Computed values

r²SCAN predicts that GaHg3La4 (space group R-3m, No. 166) (remark: without LO-TO splitting) has a top zone-centre optical mode of 116 cm-1.

RPA@r²SCAN gives CaBO3 (space group P1, No. 1) a formation energy per atom of -2.64 eV/atom.

Experiment gives unstrained MgO (NaCl type, Fm-3m) a band gap of 8.0 eV. HSE gives MgO (magnesium oxide) (space group P3m1, No. 156) (in the unit cell of ZnO) a theoretical bandgap energy of 5.22 eV.

HSE gives KBa2ReO6 (space group Fm-3m) a formation energy per atom of -2.15 eV/atom.

HISS gives NiHg (space group Pm-3m, No. 221) ((001) plane strained biaxially by -0.75%) (remark: without LO-TO splitting) a top zone-centre optical mode of 187 cm-1.

vdW-DF-C09 predicts that InAgSeTe (space group R3m, No. 160) has a theoretical bandgap energy of 0.00 eV.

HSE12 gives Al2In2PAs3 (space group P-4m2, No. 115) ((110) plane strained biaxially by +1%) (remark: without LO-TO splitting) a top zone-centre optical mode of 380 cm-1.

rVV10 predicts that Al2InSeS2 (space group C2/m, No. 12) has a formation energy per atom of -0.78 eV/atom.

GGA-PBEsol gives Zn2HgMgS4 (space group R3m, No. 160) ((0001) plane strained biaxially by -1.2%) (remark: without LO-TO splitting) a top zone-centre optical mode of 383 cm-1.

r²SCAN+D3(BJ)-ATM+SOC gives Y2CSe (space group R-3m, No. 166) an average volume per atom of 20.0 Å^3/atom.

WC gives Hf3MgN4 (space group Pm-3m, No. 221) a formation energy per atom of -1.82 eV/atom.

PET-MAD-S 1.6 (machine-learned potential) predicts that BiHgRbF6 (space group P312, No. 149) has a lowest zone-centre optic mode frequency (negative when imaginary) of -47.79 cm-1.

Measurements on BN (hexagonal, P63/mmc) find a band gap of 6.4 eV (approximate). HSE gives w-boron nitride (space group P63mc, No. 186) a theoretical bandgap energy of 6.54 eV.

SCAN predicts that PdRhIn2 (space group Fm-3m) has a formation energy per atom of -0.47 eV/atom.

In the lab, MgTe (phase not stated) shows a zone-centre TO phonon of 235 cm⁻¹ (300 K, Raman spectroscopy). r²SCAN predicts that MgTe (magnesium telluride) (space group F-43m, No. 216) (remark: without LO-TO splitting) has a top zone-centre optical mode of 239 cm-1.

GGA-PBEsol predicts that SnCdPb2Te4 (space group P4mm, No. 99) has a formation energy per atom of -0.31 eV/atom.